## In5Ga3As3Sb5 (Cm, no. 8), S atom occupying an As lattice site (site 1 of 3), 1-in-6 replacement
r2SCAN results
a-axis length: 28.77 Å
b: 4.451 Å
c lattice constant: 7.605 Å
average distance from the dopant site to its 4 nearest neighbors: 2.595 Å
relative change in volume per atom: 0.034 %

## zinc-blende SiGe, Se atom occupying a Si lattice site, 1-in-27 replacement
r2SCAN results
a-axis length: 5.558 Å
average distance from the dopant site to its 4 nearest neighbors: 2.588 Å
relative change in volume per atom: 0.675 %

## Si5C7 (Pm, no. 6)
r2SCAN results
a-axis length: 5.305 Å
b: 3.014 Å
c lattice constant: 7.485 Å

## rhombohedral LaAlO3 (R-3c), Sn substituting for Al, 1 in 8
r2SCAN results
a-axis length: 5.424 Å
c lattice constant: 13.24 Å
average distance from the dopant site to its 6 nearest neighbors: 2.006 Å
relative change in volume per atom: 3.115 %

## PdCu3N (Pm-3m), C substituting for N, 1 in 8
r2SCAN results
a-axis length: 3.844 Å
average distance from the dopant site to its 6 nearest neighbors: 1.911 Å
relative change in volume per atom: 0.000 %

## La3NPSb (P21/m), Y substituting for La (16-fold site), 1 in 12
PBEsol results
a-axis length: 8.811 Å
b: 4.279 Å
c lattice constant: 9.430 Å
⟨dNN⟩ at the dopant site: 2.137 Å
relative change in volume per atom: -1.434 %

## Ni15Sn4Sb (P4/mmm, no. 123), Bi atom occupying a Sn lattice site (site 1 of 2), 25% Bi substitution
r2SCAN results
a-axis length: 3.710 Å
c lattice constant: 18.52 Å
average distance from the dopant site to its 12 nearest neighbors: 2.664 Å
relative change in volume per atom: 1.650 %

## zirconium(IV) telluride (C2/m, no. 12), Sb atom occupying a Te lattice site, 1-in-24 replacement
r2SCAN+D3(BJ) results
a-axis length: 6.913 Å
b: 3.974 Å
c lattice constant: 7.339 Å
average distance from the dopant site to its 3 nearest neighbors: 2.871 Å
relative change in volume per atom: -0.299 %

## MgRu2Al3 (P4/mmm, no. 123)
r2SCAN results
a-axis length: 3.072 Å
c lattice constant: 9.362 Å

## Zr2InAl (I4/mmm, no. 139)
r2SCAN results
a-axis length: 4.358 Å
c lattice constant: 8.683 Å

## PbSi2C3 (P3m1, no. 156)
r2SCAN results
a-axis length: 3.286 Å
c lattice constant: 16.41 Å

## kesterite-type copper zinc tin selenide, Y atom occupying a Sn lattice site, 1-in-4 replacement
r2SCAN results
a-axis length: 5.691 Å
c lattice constant: 11.53 Å
average distance from the dopant site to its 4 nearest neighbors: 2.712 Å
relative change in volume per atom: 0.950 %